First-principles data

We ran r²SCAN on Sr$_{3}$Ge$_{2}$B$_{6}$O$_{16}$ (P-1) and found that its mean on site force constant (Sr) is 107 N/m, its mean on site force constant (Ge) is 627 N/m, its mean on site force constant (B) is 534 N/m and its mean on site force constant (O) is 357 N/m. We ran r²SCAN on Ru$_{2}$Bi$_{4}$O$_{11}$ (P-1) and found that its mean on site force constant (Bi) is 173 N/m, its mean on site force constant (Ru) is 481 N/m and its mean on site force constant (O) is 163 N/m.